Simulation summary

interstitial H in amorphous In-Ga-Zn oxide (In:Ga:Zn = 1:4:1), mean over 6 sites with 1 Ga + 1 Zn around the hydroxyl's O | hybrid DFT (HSE06) (remark: a learned potential made the glass; not checked against measurements) | lowest single-hop barrier for proton transfer to another O, charge +1: 0.86 eV
O vacancy with two H inside, in amorphous InZnO (cation ratio In:Zn = 1:3), avg. over sites | hybrid DFT (HSE06) (remark: a learned potential made the glass; not checked against measurements) | lowest E_m for one H jump from metal to metal, charge 0: 0.60 eV
an O vacancy in amorphous In-Zn oxide (In:Zn = 1:5), mean over sites | HSE06 (relaxed in HSE06) (remark: a learned potential made the glass; not checked against measurements) | minimum one-hop energy barrier for vacancy migration, charge +2: 0.64 eV
two H atoms trapped in an O vacancy in low-density amorphous InGaZnO4 (ρ = 4.75 g/cm³), avg. over sites | HISS (remark: a learned potential made the glass; not checked against measurements) | lowest E_m for one H jump from metal to metal, charge 0: 0.72 eV
O vacancy in amorphous In–Ga–O with a cation ratio In:Ga of 1:1, avg. over sites | HSE06 (relaxed in HSE06) (remark: a learned potential made the glass; not checked against measurements) | minimum one-hop energy barrier for vacancy migration, charge +2: 0.75 eV
H at an interstitial site in amorphous In-Ga-Zn oxide (In:Ga:Zn = 1:2:1 at. ratio), 7-site average, 1 Ga around the site | hybrid DFT (HSE06) (remark: a learned potential made the glass; not checked against measurements; in r2SCAN it would probably ionise first at some sites) | lowest E_m for one H jump from metal to metal, charge -1: 1.21 eV
O vacancy that has trapped two H in amorphous In2O3, avg. over sites | hybrid DFT (HSE06) (remark: a learned potential made the glass; not checked against measurements; in r2SCAN it would probably ionise first at some sites) | lowest one-step barrier height ΔE‡ from a pair of M–H species to M–H plus hydroxyl (q = 0): 1.21 eV | lowest E_m for one H jump from metal to metal, charge 0: 0.70 eV
H at an interstitial site in amorphous In-Ga-Zn oxide (In:Ga:Zn = 2:3:1 at. ratio), averaged over 9 sites with the hydroxyl O coordinated by 1 In and 1 Ga | hybrid DFT (HSE06) (remark: a learned potential made the glass; not checked against measurements) | lowest single-hop barrier for proton transfer to another O, charge +1: 0.69 eV